MgAl2O4 spinel, Hf incorporated on the Al sublattice (Hf_Al)
functional: DD-RSH-CAM
minimum Hf–O interatomic distance in charge state +1: 2.05 Å
displacement of Hf from the lattice site in charge state +1: 0.00 Å
minimum Hf–O interatomic distance in charge state 0: 2.07 Å
displacement of Hf from the lattice site in charge state 0: 0.01 Å
minimum Hf–O interatomic distance in charge state -1: 2.13 Å
displacement of Hf from the lattice site in charge state -1: 0.25 Å